compound; symmetry; system; theory; mean interatomic distance between rhodium and its 12 nearest neighbouring atoms [angstrom]
W2IrRh; Pmma; 2 + 2 superlattice; r2SCAN; 2.756